Formula, System, Functional, Remark, Result
"β-Si3N4(0001) (F: 6.0 nm⁻², NH: 6.0 nm⁻²)", "etch step (*N)2SiF2 + COF2(g) → (*N)SiF3 + *N(COF) (COF2 breaking the Si-N back bond; once the site has reacted with 1 HF; the site also has a dative bond to *NH2), periodic slab with a lateral area of 1.50 nm²", r²SCAN+rVV10, one edge is a state of the slab's back, "E_HOMO (slab, before reaction, vs. vacuum) -6.47 eV; E_LUMO (slab, before reaction, vs. vacuum) -1.86 eV"
OH-terminated α-cristobalite SiO2(101) with 4.9 OH nm⁻² as single silanols, "reaction O-Ta(NMe2)4* + NH2 → O-Ta(NMe2)3(NMeCH2)* + NH3 (hydrogen abstraction by a radical; following O-H* + Ta(NMe2)5 → O-Ta(NMe2)4* + HNMe2; the grafted Ta is bonded to one O of the surface), periodic cell with a 1.63 nm² cross section", r²SCAN+rVV10, -, "highest occupied orbital energy E_HOMO of the reacted slab (vacuum level at zero, any gaseous product desorbed) -3.32 eV; lowest unoccupied energy level of the product slab with respect to vacuum, without any gaseous by-product -1.87 eV; difference in surface-normal dipole per cell, reacted surface without any gaseous product minus the step's starting surface (positive towards the vacuum) -0.03 e Å"